Compound & Symmetry & expt. & Functional & Remark & Total magnetic moment per atom [μ_B/atom] \\
\hline
Pr$_{2}$NiZrO$_{6}$ & P2$_{1}$/c, #14 & - & r²SCAN+U & 4f moments left out & 0.00 \\
Bi$_{4}$Ta$_{2}$O$_{11}$ & P-1, #2 & - & r²SCAN & - & 0.00 \\
α-germanium selenide & - & - & vdW-DF-cx & - & 0.00 \\
Li$_{5}$NbO$_{5}$ & C2/m, #12 & - & r²SCAN & - & 0.00 \\
Ba2S3 & I41md & - & r²SCAN & - & 0.00 \\
BaMg$_{4}$Si$_{2}$ & Cmmm, #65 & - & r²SCAN & - & 0.00 \\
Nb$_{3}$Mo$_{3}$AlSn & R3, #146 & - & r²SCAN & - & 0.00 \\
lithium nickel vanadate & P4$_{3}$22, #95 & - & r²SCAN+U & the magnetic order is undecided & 0.29 \\
calcium gallium germanium garnet & Ia-3d, #230 & - & r²SCAN & - & 0.00 \\
Fe$_{4}$Ni$_{15}$Ge & P4/mmm, #123 & - & r²SCAN & the magnetic order is undecided & 1.11 \\
BaSn$_{4}$O$_{9}$ & P321, #150 & - & HSE & - & 0.00 \\
MnCrF5 & C2/c & - & HSE & - & 0.00 \\
VFe3Si2 & P-3m1 & - & r²SCAN & - & 0.00 \\
spinel CoFe2O4 & Fd-3m & saturation moment per atom 0.529 μB (inverse spinel, extrapolated to 0 K) & r²SCAN+U & - & 1.00 \\
CaLa$_{2}$C & P-3m1, #164 & - & GGA-PBEsol & - & 0.00 \\
Y$_{2}$Ni$_{2}$In & P4/mbm, #127 & - & r²SCAN & - & 0.00 \\
Cd$_{2}$TeS & I-42d, #122 & - & r²SCAN+rVV10 & - & 0.00 \\
Cu$_{7}$V$_{6}$O$_{19}$ & P-1, #2 & - & r²SCAN+U & - & 0.00 \\
zinc arsenate & P2$_{1}$/c, #14 & - & HSE & - & 0.00 \\
SrIr$_{4}$Ge$_{2}$ & P4$_{2}$/mnm, #136 & - & r²SCAN & - & 0.00 \\
SrGa$_{4}$O$_{7}$ & C2/c, #15 & - & r²SCAN0 & - & 0.00 \\
In$_{2}$Se$_{2}$S & P6$_{1}$, #169 & - & HSE & - & 0.00 \\
HfZr5Si4 & Amm2 & - & r²SCAN & - & 0.00 \\
Pd$_{2}$InSe$_{3}$ & P-3m1, #164 & - & r²SCAN & - & 0.00 \\
CdAl$_{4}$As$_{4}$S & Cm, #8 & - & r²SCAN & - & 0.00 \\
Y7Hg2Te2 & Imm2 & - & r²SCAN+rVV10 & the magnetic order is undecided & 0.00 \\
FeSb$_{3}$O$_{7}$ & P2$_{1}$, #4 & - & r²SCAN & - & 0.00 \\
Ba$_{8}$ZrTi$_{7}$O$_{24}$ & I4mm, #107 & - & r²SCANh & - & 0.00 \\
Zr2P3S & P4mm & - & r²SCAN+rVV10 & - & 0.00 \\
cubic zirconium dioxide & Fm-3m, #225 & - & r²SCAN+rVV10 & - & 0.00 \\
Sr$_{2}$Cu$_{2}$O$_{5}$ & Pbam, #55 & - & HSE & - & 0.00 \\
ZnSiAsP & Cc & - & r²SCAN & - & 0.00 \\